Calculated properties

Cu (copper) (Fm-3m), cleavage through a sheet of In on Cu sites in the (111) plane, In coverage 6.03 atoms nm⁻² or 1 per 3 primitive 1×1 cells, no net cell charge, cleavage through a 2.06 Å interlayer gap; PBEsol on rescaled r2SCAN geometries (remark: not checked against measurements); change in the rigid work of separation per In atom (from the pure crystal's): -0.90 eV; peak traction (in rigid separation, estimated at r2SCAN's peak opening): 17.9 GPa; relative change in the peak traction (from the pure crystal's, estimated at r2SCAN's peak opening): -24.5 %